Calculated properties

formula	symmetry	theory	minimum Li–Cl interatomic distance [Å]	minimum Pu–Cl interatomic distance [Å]
LiPu3Cl8	R-3m	r2SCAN+rVV10	2.86	2.89